First-principles data

[r2SCAN on r2SCAN+rVV10 geometries] dried a-SiO2 slab with a free OH coverage of 1.4 nm⁻² and strained Si exposed at the surface, reacted ZrCp(NMe2)3 (split into C9H17N2Zr (on O) and C2H6N (on Si)), coverage 0.69 per nm² (remark: one small patch, and a learned potential made the glass; the surface is metastable, as it has a lower form; other products may be lower): shift of the vacuum level by the adsorbate (relative to the adsorbate-free surface) = -0.69 eV